First-principles data

r2SCAN gives LuCuSb2 in P4/nmm an unscreened Drude plasma energy of 5.17 eV, a lowest unscreened intraband plasma energy over electric-field directions of 2.64 eV, an energy of the lowest plasmon mode of 15.61 eV, a percentage of solar radiation absorbed by an opaque slab of 45 %, a VLT (10 nm film) of 26 % and a hyperbolic bandwidth of 0.00 eV. r2SCAN predicts that FeAgZn2 in P4/mmm has an unscreened Drude plasma energy of 5.53 eV, a lowest unscreened intraband plasma energy over electric-field directions of 4.75 eV, an energy of the lowest plasmon mode of 12.04 eV, a plasmonic FOM (−Re ε/Im ε) at 633 nm of 0.29, a percentage of solar radiation absorbed by an opaque slab of 33 % and a VLT (10 nm film) of 22 %. r2SCAN predicts that Ag3GeSe2S2 in C2 has an unscreened Drude plasma energy of 2.26 eV, a lowest unscreened intraband plasma energy over electric-field directions of 2.15 eV, an energy of the lowest plasmon mode of 14.89 eV, a percentage of solar radiation absorbed by an opaque slab of 74 %, a VLT (10 nm film) of 73 % and a hyperbolic bandwidth of 0.00 eV. r2SCAN predicts that CaGaAl in Pnma has an unscreened Drude plasma energy of 2.87 eV, a lowest unscreened intraband plasma energy over electric-field directions of 2.09 eV, an energy of the lowest plasmon mode of 13.19 eV, a percentage of solar radiation absorbed by an opaque slab of 43 %, a VLT (10 nm film) of 14 % and a hyperbolic bandwidth of 0.00 eV.